Calculated properties

Q: What does PBEsol give for the (10-10) surface of HfCuZn (space group P-62m) (11.7 Å film)?
A: The surface energy per unit area is 2.37 J m⁻².

Task: estimate the PBEsol result for the point defect Zn_Al in iron aluminum silicide (Fe5Al2Si) (space group Fmmm, No. 69) (site fraction 1/8).
Answer: cell length a 5.547 Å, lattice constant b 5.546 Å, c-axis length 11.26 Å, doped-site bond distance d_avg, averaged over the 14 nearest neighbours 2.607 Å and change in average atomic volume 0.043 %

Q: What does MS-PBEl give for the (1 1 0) face of V2CoPd intermetallic (space group P4/mmm, No. 123) (7.4 Å slab)?
A: The DOS within ~0.2 eV of E_F is 0.993 states/eV per atom.

Q: What does r2SCAN give for zirconium titanium molybdenum carbide (ZrTi3MoC4) (space group Cm, No. 8)?
A: The mass density is 5.880 g/cm³, the mean NN distance is 2.087 Å, the cell length a is 9.724 Å, the lattice constant b is 4.485 Å, the c-axis length is 6.858 Å and the cell angle beta (conventional cell) is 134.3 degrees.

Task: estimate the HSE06 result for Ca2MnSbO6 (space group C2/m) (remark: not the ground state).
Answer: theoretical largest gap near E_F 2.583 eV, theoretical ε(lowest unoccupied) − ε(highest occupied) 2.583 eV and largest local spin magnetic moment μ_spin 3.486 μ_B

Q: What does PBEsol give for a neutral B interstitial in TaNiP (space group Pnma) (24-atom cell)?
A: The DOS within ~0.4 eV of E_F is 0.384 states/eV per atom.

Q: What does BEEF-vdW give for Nb2WMoSi8 (space group Cmm2)?
A: The DOS within ~0.4 eV of E_F is 0.265 states/eV per atom.

Q: What does r2SCAN give for the (1 1 0) face of Fe5Co3PtNi intermetallic (space group P4mm, No. 99) (3.8 Å slab)?
A: The theoretical band gap is 0.00 eV.